Computed values

MnNi3Zn4 intermetallic (space group P4/mmm, No. 123)
functional: WC
net spin moment: 0.35 μB per atom